Simulation summary

formula; case; method; remark; total energy minus the combined energy of 0.75 SrTiO3 and 0.25 BaTiO3, each in the perovskite structure [meV per formula unit]
a (110) superlattice of perovskite SrTiO3 and BaTiO3; 3 and 1 cation planes in turn, stress-free; r2SCAN+rVV10; not checked against measurements; 19.0